Computed values

Sr3GeN3 in No. 148 / r²SCAN / volume 19.0 Å³/atom
Na2CdGeSe4 in No. 82, antimony dopant on a germanium site, 1 in 4 / GGA-PBEsol / calculated widest gap near the Fermi level 0.790 eV / calculated gap between filled and empty levels 0.000 eV
Zn2InPN4 in No. 31 / HSE06 / calculated band gap 2.87 eV
Pt2SSe3, atomically thin sheet / r2SCAN+SOC / ionization energy 5.96 eV
V6Mo in C2/m / r2SCAN+SOC / density of states within about 0.2 eV of the Fermi level 1.419 states/eV per atom
SrMg5Y4 in No. 123, hafnium dopant on an yttrium site (next to 8 Mg and 6 Y), 1 in 16 / GGA-PBEsol / density of states within about 0.4 eV of the Fermi level 0.994 states/eV per atom
Zr6C3N2 in No. 12, (110)-oriented surface, 14.1 Å film / HSE06 / density of states within about 0.2 eV of the Fermi level 0.315 states/eV per atom
Tl2HfSe3 in No. 11, atomically thin sheet, 1 layer / HSE06 / calculated band gap 1.41 eV
Ca2MgAu4Ga3 in No. 115, lithium dopant on a gold site (site 1 of 3), 1 in 16 / GGA-PBEsol / density of states within about 0.4 eV of the Fermi level 0.469 states/eV per atom
MgFeIr2 in No. 225 / r²SCAN (remark: without LO-TO splitting) / top optical phonon 355 cm-1
NaAg2InCl6 in No. 146 / GGA-PBEsol / bulk modulus 34 GPa
Hf3S4Te2 in No. 156 / HSE06+D3(BJ) / density of states within about 0.4 eV of the Fermi level 0.145 states/eV per atom